Computed values

DFT-LDA run on LiRhS2 (R-3m) (remark: doubtful: it includes the strain energy of another functional's geometry) finished: formation energy = -0.92 eV per atom
BEEF-vdW run on KLu2NbO6 (C2/m) finished: formation energy = -3.06 eV per atom
r2SCAN meta-GGA run on GeSi2Zr (I4/mmm) finished: formation energy = -0.11 eV per atom
SevenNet-0 (machine-learned potential) run on Br2ClHK4 (P2/m) finished: formation energy = -1.46 eV per atom